With r²SCAN, we obtain for an Y substitutional on Hf (Y<sub>Hf</sub>) in ferroelectric orthorhombic HfO<sub>2</sub> (N↑ − N↓ equivalent to 1 μB at q = 0 and 0 μB at q = -1) (remark: the same atoms are lower as another defect; such values missed their lab check) an effective vibrational quantum ħΩ at charge 0 along the generalized coordinate Q between charge states 0 and -1 of 19 meV, a Franck–Condon shift d<sub>FC</sub> in charge state -1, from the geometry of charge state 0 of 0.95 eV, a dimensionless Huang–Rhys coupling constant S for the defect relaxing in charge state -1 from its charge 0 geometry of 27, an effective vibrational quantum ħΩ at charge -1 along the generalized coordinate Q between charge states 0 and -1 of 28 meV and an emission FWHM at 0 K for electron capture in charge state 0 of 0.53 eV.

With r²SCAN, we obtain for an O self-interstitial (O<sub>i</sub>) in InGaZnO<sub>4</sub> (P2/m, no. 10) (ordered-cation model, N↑ − N↓ equivalent to 1 μB at q = +1 and 0 μB at q = 0) (remark: one charge would lose its carrier to a band; such values missed their lab check) an effective vibrational quantum ħΩ at charge +1 along the generalized coordinate Q between charge states +1 and 0 of 22 meV, a Franck–Condon shift d<sub>FC</sub> in charge state 0, from the geometry of charge state +1 of 1.13 eV, a dimensionless Huang–Rhys coupling constant S for the defect relaxing in charge state 0 from its charge +1 geometry of 30, an effective vibrational quantum ħΩ at charge 0 along the generalized coordinate Q between charge states +1 and 0 of 33 meV and an emission FWHM at 0 K for electron capture in charge state +1 of 0.57 eV.

With HSE06, we obtain for a Ca substitutional on Zr (Ca<sub>Zr</sub>) in monoclinic ZrO<sub>2</sub> (N↑ − N↓ equivalent to 0 μB at q = 0 and 1 μB at q = -1) (remark: one charge is never the lowest (negative U); one vibration describes it poorly; such values missed their lab check) an effective vibrational quantum ħΩ at charge 0 along the generalized coordinate Q between charge states 0 and -1 of 66 meV, a dimensionless Huang–Rhys coupling constant S for the defect relaxing in charge state -1 from its charge 0 geometry of 99 and an effective vibrational quantum ħΩ at charge -1 along the generalized coordinate Q between charge states 0 and -1 of 36 meV.

Calculations on a B substitutional on Si (B<sub>Si</sub>) in beta-Si<sub>3</sub>N<sub>4</sub> (P6<sub>3</sub>/m, no. 176) (N↑ − N↓ equivalent to 1 μB at q = 0 and 0 μB at q = -1) with r²SCAN (remark: such values missed their lab check) yield an effective vibrational quantum ħΩ at charge 0 along the generalized coordinate Q between charge states 0 and -1 of 48 meV, a Franck–Condon shift d<sub>FC</sub> in charge state -1, from the geometry of charge state 0 of 0.74 eV, a dimensionless Huang–Rhys coupling constant S for the defect relaxing in charge state -1 from its charge 0 geometry of 9.2, an effective vibrational quantum ħΩ at charge -1 along the generalized coordinate Q between charge states 0 and -1 of 70 meV and an emission FWHM at 0 K for electron capture in charge state 0 of 0.65 eV.